* K4SnO4 (P-1), interstitial O, in the growth that favours it most: r2SCAN with HSE06 band edges formation energy in the +1 charge state with the Fermi level at the valence band maximum 0.83 eV, formation energy in the 0 charge state with the Fermi level at the valence band maximum 1.48 eV, formation energy in the -1 charge state with the Fermi level at the valence band maximum 3.77 eV, formation energy in the -2 charge state with the Fermi level at the valence band maximum 7.16 eV
* perovskite HfS3Sr (No. 62), Hf_i, at the defect's most favorable μ limit: r2SCAN with HSE06 band edges (remark: further charges may be stable) formation energy in the +4 charge state with the Fermi level at the valence band maximum -5.11 eV, formation energy in the +3 charge state with the Fermi level at the valence band maximum -3.34 eV, formation energy in the +2 charge state with the Fermi level at the valence band maximum -1.22 eV, formation energy in the +1 charge state with the Fermi level at the valence band maximum 1.04 eV
* F6SnZr (No. 13), Sb_Sn, at the defect's most favorable μ limit: r2SCAN+rVV10 with HSE06 band edges (remark: further charges may be stable) formation energy in the +1 charge state with the Fermi level at the valence band maximum -1.87 eV
* CaCuSb (P63/mmc), Ca vacancy, in the growth that favours it most: r2SCAN with HSE06 band edges formation energy in the 0 charge state with the Fermi level at the valence band maximum 0.28 eV, formation energy in the -1 charge state with the Fermi level at the valence band maximum 0.29 eV, formation energy in the -2 charge state with the Fermi level at the valence band maximum 0.32 eV
* Cd4SeTe3 (No. 160), Eu_Cd, lattice site 3a (0 0 0.74), growth environment most favourable for its incorporation: r2SCAN+rVV10 with HSE06 band edges (remark: further charges may be stable) formation energy in the 0 charge state with the Fermi level at the valence band maximum 1.59 eV, formation energy in the -1 charge state with the Fermi level at the valence band maximum 3.77 eV
* As4Ga2MgSn (No. 121), Vac_Sn, at the defect's most favorable μ limit: r2SCAN+rVV10 with HSE06 band edges (remark: further charges may be stable) formation energy in the +2 charge state with the Fermi level at the valence band maximum 1.68 eV, formation energy in the +1 charge state with the Fermi level at the valence band maximum 2.32 eV, formation energy in the 0 charge state with the Fermi level at the valence band maximum 2.73 eV, formation energy in the -1 charge state with the Fermi level at the valence band maximum 3.54 eV, formation energy in the -2 charge state with the Fermi level at the valence band maximum 4.50 eV, formation energy in the -3 charge state with the Fermi level at the valence band maximum 5.89 eV
* P4Zn (No. 92), Si_P, 8b (0.07 0.68 0.8), allowed μ_i giving the lowest defect E_form: r2SCAN with HSE06 band edges formation energy in the 0 charge state with the Fermi level at the valence band maximum 1.56 eV, formation energy in the -1 charge state with the Fermi level at the valence band maximum 1.57 eV
* orthorhombic S2Si (No. 72), B_Si, at the defect's most favorable μ limit: r2SCAN+rVV10 with HSE06 band edges (remark: further charges may be stable) formation energy in the 0 charge state with the Fermi level at the valence band maximum 1.36 eV, formation energy in the -1 charge state with the Fermi level at the valence band maximum 2.63 eV